DFT results

According to r²SCAN, K2Cu3Ge5O14 [P-1] has a K0 of 60 GPa.
At the r²SCAN level, MnPd4Pt [Cmmm] shows a DOS at the Fermi level (SOC included) of 0.72 per eV per atom.
At the r²SCAN level, MoPt3 [Pmmn] shows a mean Bader effective charge QB of Mo of 1.29 e and a mean Bader effective charge QB of Pt of -0.43 e.
According to r²SCAN, Pd2Pt3In2 [C2/m] has a dNN(Pt–In) of 2.75 Å, a shortest Pd–Pd bond length of 2.80 Å and a shortest Pt–Pt bond length of 2.81 Å.
According to r²SCAN, La2NiPdCu [P21/m] has a Fermi-level DOS projected onto La 5d orbitals (per eV per La atom) of 0.91, a Fermi-level DOS projected onto La 4f orbitals (per eV per La atom) of 0.082, a Fermi-level DOS projected onto Ni 3d orbitals (per eV per Ni atom) of 0.43, a Fermi-level DOS projected onto Pd 4d orbitals (per eV per Pd atom) of 0.14 and a Fermi-level DOS projected onto Cu 3d orbitals (per eV per Cu atom) of 0.084.
At the r²SCAN level, SrAg(SeO3)2 [C2/c] shows a largest spin magnetic moment in an atom-centered sphere of 0.44 Bohr magnetons and a relative energy of the lowest-lying non-altermagnetic spin structure (lowest altermagnet taken as zero) of -13 meV per magnetic atom.
At the r2SCAN+U level, rhombohedral PrNiO3 shows an unscreened intraband plasma energy of 2.91 eV, a minimum principal-axis bare plasma energy ħω_p,min of 2.86 eV, an energy of the lowest plasmon mode of 10.29 eV, a percentage of solar radiation absorbed by an opaque slab of 71 %, a visible transmittance T_vis at a film thickness of 10 nm of 74 % and an energy width ΔE of the hyperbolic window of 0.00 eV.
At the r2SCAN+U shifted to the HSE06 gap level, BaFePoO6 [C2] shows a 589 nm refractive index for polarization 32° off the c-axis of 2.12, an index of refraction at 589 nm along a principal axis tilted 34° from a of 2.54 and a refractive index along the b axis at 589 nm of 2.72.